First-principles data

## orthorhombic NbCrCSi (space group Pmm2)
PBEsol results
N(E) within ~0.2 eV of E<sub>F</sub>: 0.652 states/eV per atom
mean carrier speed at the Fermi energy: 2.390 10⁵ m/s

## Ba2CeMoSe6 (space group P4/mmm)
LAK results
N(E) within ~0.2 eV of E<sub>F</sub>: 0.524 states/eV per atom

## orthorhombic In<sub>3</sub>AlNSb<sub>3</sub> (space group Pmm2), under biaxial strain of +1% in the (001) plane
SCAN results
N(E) within ~0.2 eV of E<sub>F</sub>: 0.150 states/eV per atom

## monoclinic MnCoAs<sub>4</sub> (space group P2/m)
LDA results
N(E) within ~0.2 eV of E<sub>F</sub>: 0.499 states/eV per atom
spin polarization around the Fermi energy: -53.63 %
max. atomic spin moment m<sub>s</sub>: 0.577 Bohr magnetons

## orthorhombic RuIrO<sub>4</sub> (space group Cmmm), under biaxial strain of -0.8% in the (010) plane
r2SCAN results
N(E) within ~0.2 eV of E<sub>F</sub>: 0.425 states/eV per atom
elastic strain energy: 3.491 meV/atom
mean biaxial stress (tension positive): -6.176 GPa

## orthorhombic ZrNbSi<sub>2</sub> (space group Pmmm), pressurized to 5 GPa
WC results
N(E) within ~0.2 eV of E<sub>F</sub>: 0.554 states/eV per atom

## cubic HfOs (space group Pm-3m)
PBE results
N(E) within ~0.2 eV of E<sub>F</sub>: 0.140 states/eV per atom
orientationally averaged unscreened plasma frequency: 4.207 eV
mean ρ<sub>0</sub> × λ over crystal directions: 24.80 10⁻¹⁶ Ω m²

## MgTiSc2 (space group Pmm2), at 8 GPa
SCAN results
N(E) within ~0.2 eV of E<sub>F</sub>: 1.312 states/eV per atom